r²SCAN ΔSCF on r²SCAN+rVV10 geometries run on clean wurtzite ZnO(101̄0), surface O atom (bonded to Zn, and to Si of the adsorbate; 0.6 Å above the adsorbate-free surface's top heavy atom) beside the adsorbed product of the step SiCl3* → SiCl2* + Cl* (earlier: Si2Cl6 dissociates at its bond to SiCl3; SiCl3 = trichlorosilyl), areal coverage of 0.75 per square nanometer (remark: its lab check passed, but had no case like this; the product may have lower forms) finished: O 1s core ionization energy (relative to the vacuum level of the surface with no adsorbate, calibrated using one experimental peak) = 535.93 eV, ΔBE(O 1s) vs. the substrate peak = 0.46 eV, O 1s XPS shift due to initial-state effects, measured from the substrate's own peak = -0.22 eV, final-state component of the O 1s CLS (referenced to the substrate line) = 0.68 eV
r²SCAN ΔSCF run on W(110)-electrode/monoclinic HfO₂(010)/W(110)-electrode structure, O atom (bonded to 1 Si at 1.86 Å and 3 W at 2.09 to 2.31 Å; bonded to the added Si; 1.4 Å outside the electrode's outer plane) at Si on Hf's site (2.8 Å into the monoclinic HfO2(010) from the electrode's outer plane) in a stack (remark: atoms' shifts narrowly missed their lab check; one small model of the interface; includes a wider rearrangement of the stack; atoms move off their sites; the oxide's binding energies are probably too high) finished: O 1s core-electron binding energy (CEBE) from the Fermi level, with one-line calibration to experiment = 531.18 eV
PBEsol ΔSCF on r²SCAN+rVV10 geometries run on clean (1̄11) face of HfO₂ in the monoclinic phase, surface O atom (bonded to 2 Hf, and to Ti of the adsorbate; 0.1 Å above the adsorbate-free surface's top heavy atom) beside the adsorbed product of the step Ti(OiPr)4 → Ti(OiPr)3* + OiPr*, areal coverage of 0.76 per square nanometer (remark: its lab check passed, but had no case like this; the product may have lower forms) finished: O 1s core ionization energy (relative to the vacuum level of the surface with no adsorbate, calibrated using one experimental peak) = 535.38 eV, ΔBE(O 1s) vs. the substrate peak = -0.27 eV
HSE06 ΔSCF on r²SCAN+rVV10 geometries run on bare TiO₂ anatase (101) surface, O atom (bonded to C) of intact adsorbed CO, areal coverage of 0.86 per square nanometer (remark: less sure, as electrons probably drifted into a level that the hole pulls down) finished: O 1s core ionization energy (relative to the vacuum level of the surface with no adsorbate, calibrated using one experimental peak) = 541.54 eV, ΔBE(O 1s) vs. the substrate peak = 5.90 eV
r²SCAN ΔSCF on r²SCAN+rVV10 geometries run on GaN(0001) with OH (θ = 3/4) and H₂O (θ = 1/4) coadsorbed on separate top-layer Ga atoms, surface O atom (bonded to Ga, and to Si of the adsorbate; level with the adsorbate-free surface's top heavy atom) beside the adsorbed product of the step O-H* + SiH3(NiPr2) → O-SiH3* + HNiPr2, areal coverage of 0.95 per square nanometer (remark: its lab check passed, but had no case like this; the slab has an unscreened polarization field; the surface is metastable, as it has a lower form; the slab's own field lowers the top's lines by roughly 0.2 eV against the substrate's; the product may have lower forms) finished: O 1s core ionization energy (relative to the vacuum level of the surface with no adsorbate, calibrated using one experimental peak) = 535.61 eV
r²SCAN ΔSCF on r²SCAN+rVV10 geometries run on amorphous InGaZnO₄ with 6.9 OH groups/nm², surface O atom (bonded to 2 Zn, and to Hf of the adsorbate; accepting an H bond from O; 1.7 Å below the adsorbate-free surface's top heavy atom) beside the adsorbed product of the step O-H* + O-Hf(NMe2)3* → (O)2Hf(NMe2)2* + HNMe2 (earlier: Hf(NMe2)4 binds at O-H and loses NMe2 as HNMe2), areal coverage of 0.86 per square nanometer (remark: its lab check passed, but had no case like this; one small patch, and a learned potential made the glass; the surface is metastable, as it has a lower form; the product may have lower forms) finished: O 1s core ionization energy (relative to the vacuum level of the surface with no adsorbate, calibrated using one experimental peak) = 534.36 eV, ΔBE(O 1s) vs. the substrate peak = -0.18 eV, O 1s XPS shift due to initial-state effects, measured from the substrate's own peak = -0.31 eV, final-state component of the O 1s CLS (referenced to the substrate line) = 0.13 eV
PBEsol ΔSCF on r²SCAN+rVV10 geometries run on hydroxylated α-Al₂O₃(0001) surface with 15.3 bridging OH groups per nm², surface O atom (bonded to 2 Al, and to Cu of the adsorbate; accepting an H bond from O; 0.1 Å below the adsorbate-free surface's top heavy atom) beside the adsorbed product of the step O-H* + [Cu(iPr-amd)]2 → O-Cu2(iPr-amd)* + HiPr-amd (iPr-amd = N,N'-diisopropylacetamidinato), areal coverage of 0.73 per square nanometer (remark: its lab check passed, but had no case like this; the product may have lower forms) finished: O 1s core ionization energy (relative to the vacuum level of the surface with no adsorbate, calibrated using one experimental peak) = 533.62 eV, ΔBE(O 1s) vs. the substrate peak = -0.72 eV
HSE06 ΔSCF on r²SCAN+rVV10 geometries run on OH-terminated α-cristobalite SiO₂(101) bearing 4.9 single Si–OH groups per square nanometer, O atom (in C6H15O6Si; bonded to C and O) of the adsorbed product of the step O-Si(OEt)3* + O3 → O-Si(OEt)2(OCHMe-OOOH)* (earlier: Si(OEt)4 binds at O-H and loses OEt as EtOH), areal coverage of 0.61 per square nanometer (remark: its lab check passed, but had no case like this; the product may have lower forms) finished: O 1s core ionization energy (relative to the vacuum level of the surface with no adsorbate, calibrated using one experimental peak) = 539.65 eV, ΔBE(O 1s) vs. the substrate peak = 1.70 eV
r²SCAN ΔSCF run on Pt(111)-electrode/monoclinic HfO₂(010)/Pt(111)-electrode structure, added O atom (bonded to 1 Pt at 2.00 Å and 2 Hf at 2.06 to 2.07 Å; 1.9 Å into the monoclinic HfO2(010) from the electrode's outer plane) at interstitial O (1.9 Å into the monoclinic HfO2(010) from the electrode's outer plane) in a stack (remark: atoms' shifts narrowly missed their lab check; one small model of the interface; the oxide's binding energies are probably too high) finished: O 1s core-electron binding energy (CEBE) from the Fermi level, with one-line calibration to experiment = 529.38 eV
HSE06 ΔSCF on r²SCAN+rVV10 geometries run on clean Cu₂O(111), surface O atom (bonded to 3 Cu, and to Al of the adsorbate; 0.4 Å below the adsorbate-free surface's top heavy atom) beside reacted AlEt3 (split into C4H10Al (on Cu and O) and C2H5O (with O from the slab, with no bond to the surface)), areal coverage of 0.81 per square nanometer (remark: its lab check passed, but had no case like this; another termination may be more stable; the surface is metastable, as it has a lower form; other products may be lower) finished: O 1s core ionization energy (relative to the vacuum level of the surface with no adsorbate, calibrated using one experimental peak) = 536.15 eV, ΔBE(O 1s) vs. the substrate peak = 0.48 eV
RPBE ΔSCF on r²SCAN+rVV10 geometries run on Ru(0001)-(2×2) with 0.25 ML of O in hcp sites, O atom (in C13H17HfO; bonded to C and Hf) of reacted Hf(MeCp)2Me(OMe) (split into C13H17HfO (on O) and CH3 (on Ru)), areal coverage of 0.57 per square nanometer (remark: its lab check passed, but had no case like this; other products may be lower) finished: O 1s BE (vs. EF, one-point calibration to experiment) = 530.94 eV
r²SCAN ΔSCF on r²SCAN+rVV10 geometries run on adsorbate-free β-Si₃N₄(0001), O atom (bonded to C, and to Si of the surface; one of 3 alike) of intact adsorbed W(CO)6, areal coverage of 0.67 per square nanometer (remark: its lab check passed, but had no case like this; the surface is metastable, as it has a lower form) finished: O 1s core ionization energy (relative to the vacuum level of the surface with no adsorbate, calibrated using one experimental peak) = 537.09 eV
r²SCAN ΔSCF on r²SCAN+rVV10 geometries run on hydroxylated rutile SnO₂(110) (OH_t 4.7 nm⁻², OH_br 4.7 nm⁻²), surface O atom (bonded to 2 Sn, and to Zn of the adsorbate; 0.7 Å below the adsorbate-free surface's top heavy atom) beside the adsorbed product of the step O-ZnEt* + H2O → O-Zn(OH)* + C2H6 (earlier: ZnEt2 binds at O-H and loses Et as C2H6), areal coverage of 0.78 per square nanometer (remark: its lab check passed, but had no case like this; the product may have lower forms) finished: O 1s core ionization energy (relative to the vacuum level of the surface with no adsorbate, calibrated using one experimental peak) = 536.14 eV, ΔBE(O 1s) vs. the substrate peak = 0.14 eV, O 1s XPS shift due to initial-state effects, measured from the substrate's own peak = 0.00 eV, final-state component of the O 1s CLS (referenced to the substrate line) = 0.14 eV
PBEsol ΔSCF on r²SCAN+rVV10 geometries run on hydroxylated monoclinic ZrO2(-111), with 4.5 bridging OH per nm², surface O atom (bonded to H, and to C of the adsorbate; 1.3 Å above the adsorbate-free surface's top heavy atom) beside reacted CF2 (split into CHFO (with OH from the slab, on Zr) and F (on Zr)), coverage 0.75 per nm² (remark: its lab check passed, but had no case like this; other products may be lower; less sure, as electrons probably drifted into a level that the hole pulls down) finished: O 1s core ionization energy (relative to the vacuum level of the surface with no adsorbate, calibrated using one experimental peak) = 540.54 eV, ΔBE(O 1s) vs. the substrate peak = 5.71 eV
PBEsol ΔSCF on r²SCAN+rVV10 geometries run on Ir(111) surface with a 1/4 ML (2×2) oxygen overlayer in fcc hollow sites, O atom (in Cl3OW; bonded to W) of reacted WOCl4 (split into Cl3OW (on Ir and O) and Cl (on Ir)), areal coverage of 0.98 per square nanometer (remark: its lab check passed, but had no case like this; other products may be lower) finished: O 1s BE (vs. EF, one-point calibration to experiment) = 530.46 eV
r²SCAN ΔSCF on r²SCAN+rVV10 geometries run on amorphous Ta₂O₅ with 4.7 OH groups/nm², surface O atom (bonded to 2 Ta, and to Al of the adsorbate; 1.9 Å below the adsorbate-free surface's top heavy atom) beside the adsorbed product of the step O-H* + AlCl3 → O-AlCl2* + HCl, areal coverage of 0.79 per square nanometer (remark: its lab check passed, but had no case like this; one small patch, and a learned potential made the glass; the surface is metastable, as it has a lower form; the product may have lower forms) finished: O 1s core ionization energy (relative to the vacuum level of the surface with no adsorbate, calibrated using one experimental peak) = 535.23 eV, ΔBE(O 1s) vs. the substrate peak = 0.00 eV, O 1s XPS shift due to initial-state effects, measured from the substrate's own peak = -0.40 eV, final-state component of the O 1s CLS (referenced to the substrate line) = 0.40 eV